{"compound": "ZB GaAs", "system": "point defect Rh_Ga, with the pure elements as reservoirs", "method": "HSE06", "remark": "a hybrid suits this metal reservoir poorly; not checked against measurements", "defect formation enthalpy with the Fermi energy at midgap [eV]": 1.71, "most stable charge state with the Fermi level at midgap [e]": 0.00, "formation energy at the VBM for charge state +1 [eV]": 1.34, "formation energy at the VBM for charge state 0 [eV]": 1.71, "formation energy at the VBM for charge state -1 [eV]": 2.56, "formation energy at the VBM for charge state -2 [eV]": 3.85}
{"compound": "gas-phase reaction La(mmp)3 → La(mmp)2 + mmp", "system": "mmp: 1-methoxy-2-methyl-2-propoxo", "method": "a collision-limit estimate on PBE0-D3(BJ)", "remark": "not checked against measurements; the functionals disagree widely", "common logarithm of an upper bound on the high-pressure-limit rate constant in s⁻¹ at 200 °C": -34.0, "common logarithm of an upper bound on the high-pressure-limit rate constant in s⁻¹ at 300 °C": -24.4, "common logarithm of an upper bound on the high-pressure-limit rate constant in s⁻¹ at 400 °C": -17.6}
{"compound": "wurtzite AlN", "space_group": "P63mc", "system": "Pd migration by the interstitial mechanism, path: the lowest for long-range travel within one plane, charge 0", "method": "PBEsol", "remark": "not checked against measurements", "migration energy [eV]": 1.05, "volume of migration, defined as +∂Em/∂p [Å^3]": 3.1, "strain derivative of the migration barrier for biaxial strain in the (001) plane (tensile positive) [meV/%]": -20, "lowest (signed) strain coefficient of the migration energy among orientations, under uniaxial tension along [100] [meV/%]": -16, "max. dE_m/dε over orientations (uniaxial stress ∥ [100], tensile ε > 0) [meV/%]": -2}
{"compound": "N on O's site in amorphous In-Ga-Zn oxide (In:Ga:Zn = 2:1:3)", "system": "at an O site originally bonded to Zn at 1.98 Å, Zn at 2.08 Å, In at 2.17 Å, In at 2.22 Å", "method": "DD-PBE0", "remark": "a learned potential made the glass; not checked against measurements, and a related check on crystals missed; one site in one model", "(+1/-1) thermodynamic transition level below the conduction band edge [eV]": 1.16, "(+1/-1) thermodynamic transition level above the valence band edge [eV]": 1.87}
{"compound": "non-crystalline In–Ga–Zn oxide with [In]:[Ga]:[Zn] = 3:1:2", "system": "Zn atom (bonded to 4 O; 2.43 Å from the defect) at interstitial H (charge -1; as H on metal; nearest metals In at 1.7 Å, Zn at 2.4 Å, Zn at 2.4 Å, Zn at 2.5 Å and In at 2.8 Å)", "method": "LAK on r2SCAN geometries", "remark": "such values missed their lab check; a learned potential made the glass; usually not the lowest form at this charge", "electric quadrupole interaction constant C_Q(⁶⁷Zn) [MHz]": 26.8}
{"compound": "gas-phase reaction SiH2(NMe2)2 + H2O → SiH2(NMe2)(OH) + HNMe2", "method": "CCSD(T)//PBE0-D3(BJ)", "remark": "not checked against measurements; the barrier from the reactants' complex may be much higher", "ΔH^‡ at 298 K for one step, referenced to isolated reactants [kJ/mol]": 65.5}
{"compound": "free-standing ZrO2 slab (parent phase: polar orthorhombic Pca21, orientation: (011), cation layers: 8)", "system": "polar axis c, with 4 H2O taken up on each face per 38 Å² cell", "method": "r2SCAN+rVV10", "remark": "not checked against measurements", "effective coordination number CN_eff for cation plane 7, starting from the surface with positive polarization charge": 6.6, "effective coordination number CN_eff for cation plane 8, starting from the surface with positive polarization charge": 6.5}
{"compound": "(Mg, Ta)-codoped AlN in the rocksalt structure (8.33% and 4.17% of cation sites, respectively)", "system": "stress-free, one quasi-random Al42Mg4Ta2N48 cell", "method": "PBEsol", "remark": "the same calculation in HSE06 missed its lab check", "calculated band-gap energy (counting any defect levels) [eV]": 1.73}
{"compound": "P21/c ZrO2 with 6.25% of the cations replaced by Pb, charge-balanced by O vacancies at 3.12% site concentration", "system": "stress-free, one quasi-random Zr30Pb2O62 cell", "method": "r2SCAN+rVV10", "remark": "not checked against measurements", "direction-averaged optical permittivity": 5.02}
{"compound": "GeH4 adsorbed on bare rutile-phase SnO2(110)", "system": "coverage 0.78 per nm², intact", "method": "RPBE-D3//r2SCAN+rVV10", "remark": "not checked against measurements; depends on the slab's thickness; at best metastable, as a reacted form is lower in r2SCAN+rVV10", "Ead (negative values indicate attraction to the surface) [eV]": -0.46}
{"compound": "amorphous In-Ga-Zn oxide (In:Ga:Zn = 4:2:3)", "system": "Ga atom (bonded to 4 O; 2.52 Å from the defect) at interstitial H (charge -1; as H on metal; nearest metals Zn at 1.7 Å, In at 2.0 Å, Ga at 2.5 Å, Zn at 3.0 Å and In at 3.1 Å)", "method": "r2SCAN", "remark": "such values missed their lab check; a learned potential made the glass; usually not the lowest form at this charge; includes a lasting rearrangement of the glass", "nuclear quadrupole coupling constant C_Q of ⁷¹Ga [MHz]": -8.2, "η (EFG)": 0.80}
{"compound": "C-type Dy2O3", "system": "point defect F_i", "method": "r2SCAN with HSE06 band edges + a polaron self-interaction correction", "remark": "a lower state may be missing; such peaks were too low in GaN", "photoluminescence peak energy for radiative recombination of a conduction-band electron with the defect in charge state 0 [eV]": 3.34}
{"compound": "AlMe2Cl adsorbed on bare tetragonal SrTiO3(001), SrO-ended", "system": "coverage 0.83 per nm², intact", "method": "ωB97M-V//r2SCAN+rVV10", "remark": "not checked against measurements; the real surface's reconstruction is left out; counts from the monomer, though the vapour can be largely dimers", "Ead (negative values indicate attraction to the surface) [eV]": -3.72}
{"compound": "hydroxylated monoclinic HfO2(-111), with 2.3 terminal OH and 2.3 bridging OH per nm²", "system": "Cl atom (bonded to Mo; one of 2 alike) of intact adsorbed MoOCl4, coverage 0.76 per nm²", "method": "HSE06 ΔSCF on r2SCAN+rVV10 geometries", "remark": "not checked against measurements; partly dissociated, with a bond stretched by over 18%; a bond of the surface opens; less sure, as electrons probably drifted into a level that the hole pulls down", "Cl 2p3/2 binding energy shift relative to Cl bonded to Mo in gas-phase MoOCl4 [eV]": -2.13}
{"compound": "CO-precovered Ir(111) (7.8 CO per nm²) with adsorbed CH2", "system": "1.03 nm² cell", "method": "r2SCAN+rVV10//rev-vdW-DF2", "remark": "the same calculation in rev-vdW-DF2 missed its lab check on clean surfaces; the layer rearranges into a higher form than its reference, and a lower one may exist; an adsorbed state may be short-lived", "change in adsorption energy relative to the clean surface (positive = weaker binding) [eV]": 0.38}
{"compound": "α-cristobalite SiO2(101) with 4.9 single silanols per nm²", "system": "N atom (in C6H19AlN3; bonded to H, 2 C and Al; donating an H bond to O) of reacted Al(NMe2)3 (turned into C6H19AlN3 (with H from the slab, on O)), coverage 0.61 per nm²", "method": "r2SCAN ΔSCF on r2SCAN+rVV10 geometries", "remark": "not checked against measurements; other products may be lower", "N 1s core-electron binding energy shift (ΔCEBE) from N bonded to 2 C and Al in an isolated Al(NMe2)3 molecule [eV]": 2.94, "initial-state part of the N 1s shift (relative to N bonded to 2 C and Al in gaseous Al(NMe2)3) [eV]": 3.09, "final-state (screening) part of the N 1s shift (relative to N bonded to 2 C and Al in gaseous Al(NMe2)3) [eV]": -0.15}
{"compound": "a free-standing (111) film of 5 cation layers cut from polar orthorhombic (Pca21) Hf0.5Zr0.5O2", "system": "polar axis c, Hf and Zr in alternate planes, with 4 HF taken up on each face per 45 Å² cell", "method": "r2SCAN+rVV10", "remark": "not checked against measurements", "E_rel of the parent crystal (reference: bulk monoclinic P21/c) [meV per cation]": 38.7}
{"compound": "gas-phase dissociation TaO(OMe)3 → Ta(OMe)3 + O", "method": "B2GP-PLYP-D3(BJ)//ωB97X-D3(BJ)", "remark": "not checked against measurements", "ΔE_diss(0 K) [eV]": 7.98}
{"compound": "SnGaCa", "space_group": "P6_3/mmc, no. 194", "system": "r2SCAN structure", "method": "r2SCAN + Boltzmann transport with a constant mean free path", "remark": "this method missed its lab check", "single-band carrier concentration at 295 K from the absolute value of the mean RH [×10²² cm⁻³]": 0.173, "Hall-effect mobility at 295 K per nm of carrier mean free path [cm²/Vs]": 3.63}
{"compound": "H-covered Ru(0001) (θ = 1 ML, fcc sites)", "system": "C atom (in CH4, which has no bond to the surface; bonded to 4 H) of reacted AlMe2(OiPr) (split into C4H10AlO (on Ru) and CH4 (with H from the slab, with no bond to the surface)), coverage 0.99 per nm²", "method": "r2SCAN ΔSCF on r2SCAN+rVV10 geometries", "remark": "not checked against measurements; other products may be lower; the hole is probably overscreened in this small cell", "shift in carbon 1s binding energy from that of C bonded to 3 H and Al in vapor-phase dimethylaluminum isopropoxide (DMAI), once the pre-adsorption surface work function is added [eV]": 0.03, "final-state (screening) part of the C 1s shift (relative to C bonded to 3 H and Al in gaseous AlMe2(OiPr), after adding the adsorbate-free surface's work function) [eV]": -0.88}
{"compound": "AlIr", "space_group": "Pm-3m, no. 221", "system": "substitutional Mg on the Al sublattice at an anti-phase boundary on (110), with a shift of 1/2[1-11], after sliding sideways from the ideal structure", "method": "RPBE on r2SCAN geometries", "remark": "not checked against measurements; the reference site may not be converged", "ΔE_seg (site adjacent to the fault plane, nearest position, negative = segregation favored) [eV]": 0.596, "ΔE_seg (most favorable site near the fault, negative = segregation favored) [eV]": 0.247}
{"compound": "non-crystalline In–Ga–Zn oxide with [In]:[Ga]:[Zn] = 2:1:2", "system": "O atom (bonded to 1 In, 1 Ga and 1 Zn; 2.67 Å from the defect) at interstitial H (charge -1; as a hydroxyl; nearest metals Ga at 2.3 Å, In at 2.4 Å, In at 2.6 Å, Zn at 2.7 Å and In at 2.9 Å)", "method": "r2SCAN", "remark": "not checked against measurements; a learned potential made the glass; metals trap two of the electrons, and in HSE06 such forms are almost never as stable as charge +1; without the cell's charged background, about 0.2 eV higher per unit of positive charge; with the core hole its sign may differ", "initial-state O 1s binding energy relative to the average for oxygen in the defect-free film [eV]": -0.33, "defect-induced initial-state shift in the O 1s binding energy of the same atom [eV]": 0.01}
{"compound": "solid In2(C6H14NO)2(Me)4 (C6H14NO has SMILES CNCC(C)(C)C[O-])", "system": "molecular crystal, space group P21/c, 2 formula units per primitive cell, hypothetical packing copied from the Al analogue", "method": "rev-vdW-DF2", "average In-O bond distance [Å]": 2.236, "average In-C bond distance [Å]": 2.182, "average In-N bond distance [Å]": 2.495, "closest approach of carbon and hydrogen atoms in different molecules [Å]": 2.40, "intermolecular d_min(H···H) [Å]": 2.14, "closest approach of nitrogen and carbon atoms in different molecules [Å]": 3.33}
{"compound": "Os_Mo in free-standing monolayer 2H-MoS2", "method": "HSE06", "remark": "a hybrid suits the metal reservoir poorly; a lower bound, as the guest's own compounds aren't counted; not checked against measurements", "zero-charge defect formation energy, molybdenum-rich growth conditions, bulk hcp Os as reference phase [eV]": 3.30, "zero-charge defect formation energy, sulfur-rich growth conditions, bulk hcp Os as reference phase [eV]": 0.38}
{"compound": "Al3YN4", "space_group": "Cm, no. 8", "system": "point defect Ti_Y, an ordered alloy, with the pure elements as reservoirs", "method": "HSE06", "remark": "a hybrid suits this metal reservoir poorly; not checked against measurements", "defect formation enthalpy with the Fermi energy at midgap [eV]": -1.98, "most stable charge state with the Fermi level at midgap [e]": 1, "formation energy at the VBM for charge state +1 [eV]": -3.85, "formation energy at the VBM for charge state 0 [eV]": -0.50}
{"compound": "process HF + Nb(O)(OH)2(NHNb(O)(OH)2) → Nb(O)(OH)2(NH2) + Nb(O)F(OH)2 in the aqueous phase", "system": "undissociated molecules at 1 mol/L in pure water, no explicit solvent", "method": "r2SCAN-D4/SMD//B3LYP-D4", "remark": "checked against only a few measurements; the continuum hydrates HF too weakly", "Gibbs free energy of reaction at 25 °C [kJ/mol]": -103.1}
{"compound": "Al(Me-amd)I2 adsorbed on Al-terminated θ-CuAl2(001)", "system": "Me-amd: N,N'-dimethylacetamidinate", "method": "optB88-vdW//rev-vdW-DF2", "remark": "the same calculation in rev-vdW-DF2 missed its lab check", "adsorption energy, with more negative values meaning stronger binding [eV]": -2.15, "ΔEf (vs. Al(s), CH4(g), NH3(g), HI(g), H2(g)) [eV]": -1.28}
{"compound": "low-density a-InGaZnO4 model with ρ = 5.53 g·cm⁻³", "system": "O atom (neighbours Zn at 1.96 Å (which has 4 O), In at 2.10 Å (4 O), In at 2.28 Å (5 O), In at 2.33 Å (5 O); 2.72 Å from the defect) at an O vacancy (charge +1; the missing O was bonded to 4 In; nearest metals In at 2.2 Å, In at 2.3 Å, In at 2.5 Å, In at 2.5 Å and Ga at 3.5 Å)", "method": "HSE06 on r2SCAN geometries", "remark": "a learned potential made the glass; this form is never the stable one in HSE06", "s-orbital spin population in the atom's PAW sphere [electrons]": 0.007, "atomic p spin population (PAW sphere) [electrons]": 0.048}
{"compound": "N(CH3)3 adsorbate on Ni(111)", "method": "rev-vdW-DF2", "remark": "this method missed its lab check", "adsorption energy, with more negative values meaning stronger binding [eV]": -1.11, "formation energy referenced to gas-phase CH4, NH3 and H2 [eV]": 1.52}
{"compound": "zincite (ZnO)", "system": "point defect V_Zn, charge +1, spin 3/2, about C3v symmetry, nucleus: O with 4 Zn at 1.95 to 1.98 Å, 3.04 Å from the atom with the most spin, mean of 6 alike", "method": "DD-PBE0 on HSE06 geometries", "¹⁷O hyperfine coupling (Axx + Ayy + Azz)/3 [MHz]": -1.02, "¹⁷O dipolar hyperfine coupling T (A∥ = a_iso + 2T) [MHz]": -1.99, "¹⁷O CQ [MHz]": -0.64, "Voronoi atomic spin population ρ [electrons]": 0.032}
{"compound": "t-phase Hf0.5Zr0.5O2 (space group P42/nmc) with 6.25 cation% Ca and 6.25 cation% W", "system": "stress-free, one quasi-random Hf14Zr14Ca2W2O64 cell", "method": "r2SCAN+rVV10", "remark": "the tetragonal cell is distorted, and is tetragonal only on average", "mean Bader net atomic charge on calcium [e]": 1.60, "mean Bader net atomic charge on hafnium [e]": 2.73, "mean Bader net atomic charge on zirconium [e]": 2.70, "mean Bader net atomic charge on tungsten [e]": 3.13, "mean Bader net atomic charge on oxygen [e]": -1.34}
{"compound": "Mo(N(CH3)2)* on Si-terminated Mo3Si(110)", "method": "r2SCAN+rVV10//rev-vdW-DF2", "remark": "the same calculation in rev-vdW-DF2 missed its lab check", "E_form using solid Mo and CH4, NH3 and H2 gases as references [eV]": 1.96}